* gaseous WCp(CO)(NO)⁻, doublet, anion of: carbonyl(cyclopentadienyl)(nitrosyl)tungsten: ωB97X-D3(BJ) shortest W–C bond length (central atom to ligand) 1.943 angstrom, largest W–C separation between centre and ligand 2.401 angstrom, distance between W and N 1.794 angstrom, C–W–Cp bond angle 123 degrees, θ(C–W–N) 92 degrees, angle subtended at W by the cyclopentadienyl ring centre and the N atom 145 degrees
* V_In + H near the interface of a-Al₂O₃ on a-In₃GaZn₂O₈, depth in a-In₃GaZn₂O₈ = 2.3 Å, relative to interface 1: HISS (remark: one site in one model; includes a wider rearrangement of the stack; not checked against measurements) binding energy Eb referenced to an isolated H atom, positive for a bound state, with the defect charge unchanged at -1 3.81 eV
* HfZrO₄ (Pc), complex formed by the H interstitial and an O-site vacancy (Hᵢ–V_O), polar orthorhombic phase, Hf and Zr in alternate (001) planes, charge -2, spin 1/2, on the O site with 1 Hf and 2 Zr at a mean 2.11 Å, about C1 symmetry, nucleus: Zr with 1 H at 2.10 Å and 6 O at 2.10 to 2.75 Å, 3.17 Å from the atom with the most spin: DFT-HSE06 (remark: hardly checked against measurements for such a metal; much of the isotropic part may be the PAW potential's error; the isotropic part is numerically unsure by about 3 MHz; the orbital term is left out, and may be large; the isotropic part lacks core polarization) zirconium-91 principal hyperfine coupling (smallest in magnitude) -34.5 MHz, A(⁹¹Zr) principal value (middle in magnitude) -37.0 MHz, zirconium-91 principal hyperfine coupling (largest in magnitude) -63.1 MHz
* amorphous In-Ga-Zn-O (In:Ga:Zn = 1:3:2), O atom (bonded to 2 Ga and 1 Zn; 3.46 Å from the defect) at an O vacancy holding one H (charge -1; as H on metal; the missing O was bonded to 3 Ga; nearest metals Ga at 1.4 Å, In at 2.1 Å, Zn at 2.4 Å, Ga at 3.3 Å and Ga at 3.4 Å): DFT-r2SCAN (remark: such values missed their lab check; a learned potential made the glass; metals trap two of the electrons, and in HSE06 such forms are almost never as stable as charge +1) ¹⁷O QCC (C_Q) 5.62 MHz, EFG tensor asymmetry 0.74
* cubic SrTiO3 (Pm-3m), Cr on Sr's site: G₀W₀@r²SCAN + r²SCAN relaxation energies (remark: less sure for a partly filled d or f shell; the host's gap is unsure; not converged with the cell's size; not checked against measurements) (4+/3+) CTL above the VBM 0.20 eV
* zinc-blende CdS (F-43m), interstitial H: r²SCAN with HSE06 band edges (remark: a charge may not be stable; a further charge may be stable) maximum stable charge state 1 e, minimum stable charge q_min -1 e
* reaction Cu(hfac)(vtms)* → Cu(CF3C(O)CC(CF3)O)(vtms)* + H* on Al-terminated θ-CuAl2(001) precovered with 5.5 CH3 per nm², 1.83 nm² cell, hfac: hexafluoroacetylacetonate, vtms: vinyltrimethylsilane, SiC5H12: r²SCAN+rVV10//rev-vdW-DF2 (remark: the same calculation in rev-vdW-DF2 missed its lab check on clean surfaces' barriers; the surface itself rearranges; the layer rearranges into a higher form than its reference, and a lower one may exist) apparent activation barrier, referenced to the gas-phase reactant -0.57 eV, ETS(covered) − ETS(clean), both relative to the gas phase 1.28 eV
* bare W(110), CF3COOH adsorbed, 1.13 nm² cell: transition-state theory on optB88-vdW//r²SCAN+rVV10 (remark: not checked against measurements) Arrhenius activation energy for molecular desorption (250 °C) 2.15 eV, 150 °C rate constant for desorption as the intact molecule, as log10(k/s⁻¹) -6.9, 250 °C rate constant for desorption as the intact molecule, as log10(k/s⁻¹) -2.0, 350 °C rate constant for desorption as the intact molecule, as log10(k/s⁻¹) 1.3, 450 °C rate constant for desorption as the intact molecule, as log10(k/s⁻¹) 3.7
* TiSi2 (Fddd), C54 structure, axes b < a < c, in tension along [100], other stresses relaxed: DFT-r2SCAN transverse strain ε_[010] under an applied tensile strain of 11.2% -0.8 %, transverse strain ε_[010] under an applied tensile strain of 11.6% -0.9 %, transverse strain ε_[010] under an applied tensile strain of 11.9% -0.9 %, transverse strain ε_[010] under an applied tensile strain of 12.2% -1.0 %, transverse strain ε_[010] under an applied tensile strain of 12.5% -1.1 %
* hydroxylated anatase TiO2(001), with 4.7 terminal OH per nm², after adsorbing 6.2 HCl per nm², 1.28 nm² cell: r²SCAN+rVV10 (remark: from a provisional projection) initial mean ICOHP of intact O–Ti backbonds, surface O later bonded to 1 added H -6.20 eV, mean ICOHP of remaining oxygen–titanium back bonds after the modification at surface O attached to 1 added H -3.69 eV
* the reaction NH2* + O* → NH* + OH* on Si-terminated CoSi2(111): RPBE//rev-vdW-DF2 (remark: a lower minimum lies just before the saddle) reaction barrier referenced to the separately adsorbed reactants 0.51 eV
* gas-phase reaction MoHCp(CO)3 → MoH(CO)3 + Cp: a collision-limit estimate on CCSD(T)//PBE0-D3(BJ) with Lindemann falloff (remark: not checked against measurements) log k upper limit (base 10, k in s⁻¹) at 300 °C and 100 Pa N₂ -26.2
* SiCl₂SiCl₃/t-MoSi₂(112) (Si-terminated): optB88-vdW//rev-vdW-DF2 (remark: the same calculation in rev-vdW-DF2 missed its lab check) formation energy E_f with respect to gaseous HCl, SiH₄ and H₂ -5.61 eV
* low quartz (SiO₂), complex formed by the H interstitial and Zr replacing Si (Hᵢ–Zr_Si), charge +1, C1 symmetry, local vibrational mode: the only one, mainly a stretch of O-H: DFT-r2SCAN mode kinetic energy fraction on the defect H 0.94, mode kinetic energy fraction on O at 0.99 Å from the defect's H 0.06, inclination to the c axis of the motion of the hydrogen atom in the defect 85 degrees
* bismuth on the nitrogen site in freestanding monolayer h-BN: r²SCAN+rVV10 (remark: depends on the cell's size; a lower bound, as the guest's own compounds aren't counted; not checked against measurements) E^f[D^0] at the B-rich limit, with solid Bi as the Bi reservoir 4.46 eV, E^f[D^0] at the N-rich limit, with solid Bi as the Bi reservoir 7.14 eV
* beta-Si₃N₄, H replacing N (H_N), N 2c site on the threefold axis, +2 charge state, free-carrier scattering neglected, defect concentration 1 × 10²⁰ cm⁻³: PBEsol (partly with r²SCAN force constants) + T-matrix and Boltzmann transport (remark: the same calculation in r2SCAN missed its lab check on dopants that give free carriers; the defect's scattering is probably a little low; this method makes the pure crystal's conductivity far too high; rough, as a distortion around the defect is nearly unstable) average rate of phonon scattering by defects at 2 THz from bond-stiffness changes alone 1.4 ns⁻¹, average rate of phonon scattering by defects at 3 THz from bond-stiffness changes alone 22 ns⁻¹, average rate of phonon scattering by defects at 4 THz from bond-stiffness changes alone 59 ns⁻¹, average rate of phonon scattering by defects at 6 THz from bond-stiffness changes alone 160 ns⁻¹, average rate of phonon scattering by defects at 8 THz from bond-stiffness changes alone 120 ns⁻¹, average rate of phonon scattering by defects at 12 THz from bond-stiffness changes alone 120 ns⁻¹
* amorphous In2O3, In atom (bonded to 5 O; to 6 O without the defect; 3.18 Å from the defect) at an O vacancy holding two H (charge 0; as two H on metals; the missing O was bonded to 4 In; nearest metals In at 2.1 Å, In at 2.4 Å, In at 2.7 Å, In at 2.8 Å and In at 3.5 Å): DFT-r2SCAN (remark: such values missed their lab check, which had only other elements; a learned potential made the glass; includes a lasting rearrangement of the glass) ¹¹⁵In NMR quadrupolar coupling parameter C_Q 179 MHz, EFG tensor asymmetry 0.33
* cubic BAs, Y replacing B (Y_B), charge-neutral defect, Y relaxed from the lattice site to an interstitial-like position next to a vacancy: DFT-r2SCAN Y–As distance for the 3 nearest As atoms among the neighbors of Y and of its initial site 2.50 angstrom, Y–As bond-stretching force constant k (3 closest As among the neighbours of Y and of its original site) 14.1 eV/Å², Y–B distance for the 3 nearest B atoms among the neighbors of Y and of its initial site 2.71 angstrom, Y–B bond-stretching force constant k (3 closest B among the neighbours of Y and of its original site) 2.3 eV/Å², d(Y–As) for the 4th closest As atom among the neighbours of Y and of its initial site 2.93 angstrom, stretching constant k(Y–As) for the 4th nearest As among atoms neighboring Y or its starting site 3.4 eV/Å²
* lanthanum-doped wurtzite Al₀.₆₇Sc₀.₃₃N (8.33% of cation sites), fully relaxed, single Al₂₈Sc₁₆La₄N₄₈ SQS: r²SCAN+rVV10 mean Z*⊥(N), perpendicular to c -2.90 e, mean BEC of N along c -3.02 e
* WO₃ (P2₁/c), N interstitial (Nᵢ): DFT-r2SCAN (remark: the spin is unsure; a lower state may be missing) unpaired electron number in the q = +3 state 0.0, unpaired electron number in the q = +1 state 0.0, unpaired electron number in the q = 0 state 1, N site-projected magnetic moment inside the PAW augmentation sphere, defect charge 0 0.33 Bohr magnetons
* adlayer of Cp on Al-terminated γ-TiAl(110), slab area 1.37 × 10⁻¹⁴ cm² per cell: optB88-vdW//rev-vdW-DF2 (remark: not checked against measurements) E_f per adsorbate at 0.7 nm⁻² (average, referenced to CH₄(g) and H₂(g)) 5.24 eV, E_f per adsorbate at 1.5 nm⁻² (average, referenced to CH₄(g) and H₂(g)) 5.23 eV, E_f per adsorbate at 2.2 nm⁻² (average, referenced to CH₄(g) and H₂(g)) 5.29 eV, E_f per adsorbate at 2.9 nm⁻² (average, referenced to CH₄(g) and H₂(g)) 5.32 eV, E_f per adsorbate at 3.7 nm⁻² (average, referenced to CH₄(g) and H₂(g)) 5.47 eV
* zinc-blende GaAs (F-43m), vacancy of Ga, charge 0, spin 3/2, about C3v symmetry, nucleus: Ga with 4 As at 2.45 to 2.47 Å, 2.46 Å from the atom with the most spin, mean of 3 alike: DD-PBE0 on HSE06 geometries spin-up minus spin-down electron count in the atom's Voronoi cell 0.024 electrons
* zinc-blende AlP, B replacing Al (B_Al), zero net charge: r²SCAN + T-matrix (remark: not checked against measurements) frequency of resonant phonon scattering 6.6 THz
* the reaction Rh(cyclo[CH2CHCHCHCHCH])* → Rh* + cyclo[CH2CHCHCHCHCH]* on Rh(111): RPBE//rev-vdW-DF2 (remark: DFT didn't follow the whole path) energy barrier for the surface reaction from the adsorbed initial state 0.73 eV